{"compound": "near-interface V_Si at SiO₂/4H-SiC(11̄00)", "system": "4H-SiC region, 1.9 Å from interface no. 1, 4 C in the site's first coordination shell", "method": "TASK", "remark": "one site in one model; a metastable level in HSE06; the defect moves or rebonds away from this site; a broken-symmetry spin state; the same calculation in HSE06 missed its lab check", "ε(0/-1) − E_VBM, 4H-SiC [eV]": 1.53}